First-principles data

compound	space group	system	functional	remark	result
α-quartz germania	P3121	(F_{O} + Al_{Ge}) complex	r²SCAN	Al_Ge–F_O(-2) is lower with its parts further apart	metastable transition level above valence band (-1/-2) 4.31 eV
AgCaSbTe3	P21/m	Ca_{Ag} defect	r²SCAN+rVV10 with HSE06 band edges	further charges may be stable	unpaired electrons (charge +1) 0.00; unpaired electrons (charge 0) 1
CdHgMg2Se4	I-42m	Hg_{Cd} defect	HSE06	further charges may be stable	transition level above valence band (+2/0) 0.10 eV; transition level below conduction band (+2/0) 1.88 eV
Sr4Se3S	R-3m	interstitial Sr, in the growth that favours it most	r²SCAN+rVV10 with HSE06 band edges	further charges may be stable	formation energy with Fermi level at valence band top (charge +2) -1.11 eV; formation energy with Fermi level at valence band top (charge +1) 1.79 eV
Tb3WO9B	P63	v_{Tb} defect	r²SCAN with HSE06 band edges	further charges may be stable; 4f levels left out	transition level above valence band (+2/+1) 1.43 eV; transition level below conduction band (+2/+1) 3.43 eV; transition level above valence band (+1/-1) 1.51 eV; transition level below conduction band (+1/-1) 3.35 eV; transition level above valence band (-2/-3) 2.09 eV; transition level below conduction band (-2/-3) 2.77 eV
Ge2ON2	Cmc21	-	r²SCAN	-	energy above hull 4 meV/atom; cohesive energy 4.69 eV/atom; density 4.55 g/cm³
LaV0.25Ti0.75O3	Pnma	random alloy	r²SCAN+U	-	formation energy -3.51 eV per atom
Au4Sr3Si4(114) surface	Immm	top layer Si, then Si and SrAu	r²SCAN	-	work function 3.52 eV
rutile tin dioxide	-	K_{i} defect	HSE06	-	transition level below conduction band (+1/0) 0.03 eV
TaInS2(0001) surface	P-6m2	top layer half a plane of In, then S	r²SCAN	-	tensile surface stress averaged over directions -1.0 N/m
Ta2Sr3O8(001) surface	C2/c	top layer half a plane of Sr, then O, from the bulk band edges	HSE06	-	electron affinity 0.65 eV
Ta2CTeS	P3m1	-	r²SCAN+rVV10	-	calculated band gap 0.00 eV
K2Nd(NO3)5·2H2O(110) surface	Fdd2	top layer O (out of O3H), then O, NO (out of NO2), half a plane of N, O (out of NO2), OH, O2H, K, NO2, O2H (out of O3H) and O2H	r²SCAN	4f levels left out	filled surface states above valence top 0.41 eV; tensile surface stress averaged over directions 0.3 N/m
scandium(III) sulfide (Sc2S3)	Fddd	v_{S} defect, reduced coordinates (0.37, 0.12, 0.12), position 16e	HSE06	further charges may be stable	transition level above valence band (+2/+1) 1.91 eV; transition level below conduction band (+2/+1) 0.08 eV; transition level above valence band (+1/0) 1.97 eV; transition level below conduction band (+1/0) 0.02 eV
ordered Mg0.5Cd0.5Te(110) surface	Pmn21	top layer MgCdTe2, then MgCdTe2	r²SCAN+rVV10	-	tensile surface stress averaged over directions 0.2 N/m
Na3ThP3O11(001) surface	P-1	top layer half a plane of O, then Na, from the bulk band edges	r²SCAN	-	ionization energy 7.45 eV
BiZnSr2P	P21/m	Dy_{Sr} defect, site 2e, (x, y, z) = (0.23, 0.25, 0.97), μ limit with the lowest defect E_form	r²SCAN+rVV10 with HSE06 band edges	-	formation energy with Fermi level at valence band top (charge +1) 0.79 eV; formation energy with Fermi level at valence band top (charge 0) 1.45 eV
Ru2BiO6(10-12) surface	P-31m	top layer O, then Ru, from the bulk band edges	HSE06	-	electron affinity 5.74 eV
Zn2Cu2Ca3As4(10-11) surface	P-3m1	top layer Ca (out of CaAs), then Cu, As (out of CaAs) and As, from the bulk band edges	HSE06	-	electron affinity 1.70 eV
ZrCuKSe3	Cmcm	v_{Zr} defect, growth conditions giving the lowest defect formation energy	r²SCAN with HSE06 band edges	-	formation energy with Fermi level in mid gap 0.64 eV
La2MgCo	C2/m	(100) surface, ending in Mg over La	r²SCAN	-	surface energy 0.78 J/m²
CuAu-ordered Ga0.5Al0.5As	-	v_{As} defect	r²SCAN with HSE06 band edges	further charges may be stable	zero phonon line (hole capture at charge 0) 1.00 eV; relaxation energy (hole capture at charge 0) 0.35 eV; mean phonon energy (hole capture at charge 0) 21 meV; lower bound on the Huang Rhys factor (hole capture at charge 0) 17.2; classical barrier to nonradiative capture (hole capture at charge 0) 0.30 eV; emission peak if radiative (hole capture at charge 0) 0.65 eV
o-hafnia	Pca21	(O_{i} + Ti_{Hf}) complex	r²SCAN	-	metastable transition level above valence band (+2/+1) 0.14 eV; metastable transition level above valence band (+1/0) 0.27 eV; metastable transition level above valence band (0/-1) 2.03 eV; metastable transition level above valence band (-1/-2) 1.17 eV; metastable transition level above valence band (-4/-5) 5.11 eV
MoYO4(010) surface	C2/c	top layer 2 O, then Y, from the bulk band edges	HSE06	-	electron affinity 4.48 eV
Zn4B6O12S(100) surface	I-43m	top layer half a plane of B, then 2 Zn	r²SCAN	-	outer atoms move out from slab middle (B) 0.35 Å
Ga2Ag2Se3S	C2	F_{S} defect	HSE06	-	transition level above valence band (+1/-1) 1.41 eV; transition level below conduction band (+1/-1) 0.23 eV
Nb2Se9	P-1	(01-1) surface, ending in 3 Se over 2 Se	r²SCAN+rVV10	-	surface energy 0.16 J/m²
CuDy3GeSe7	P63	F_{Se} defect, Wyckoff position 6c at (0.11, 0.26, 0.45), growth conditions giving the defect its lowest formation energy	r²SCAN with HSE06 band edges	-	formation energy with Fermi level at valence band top (charge +1) 0.65 eV
Pb3O3H2I2(100) surface	C2/m	top layer I, then Pb, from the bulk band edges	HSE06	-	electron affinity 3.36 eV
scandium monotelluride (ScTe)	P63/mmc	(10-11) surface, top layer Sc, then Te and, on the other side, top layer Te, then Sc and Te	r²SCAN	-	mean surface energy 0.65 J/m²; mean tensile surface stress averaged over directions 0.7 N/m
Y4GeO8	Pnma	Ge_{Y} defect, 8d site (0.1, 0.01, 0.53)	r²SCAN with HSE06 band edges	-	emission width at 300 K (hole capture at charge -1) 0.72 eV
α-quartz silica	P3221	(v_{Si} + Hf_{Si}) complex	PBE0	Hf_Si–v_Si(-4) can rearrange into a lower defect; Hf_Si–v_Si(-4) has rearranged away from the named sites; Hf_Si–v_Si(-4) may not be converged; Hf_Si–v_Si can rearrange into a lower defect; v_Si(-4) may not be converged	binding energy (positive if they attract) (Hf_Si(0) + v_Si(-4) → Hf_Si–v_Si(-4)) 1.62 eV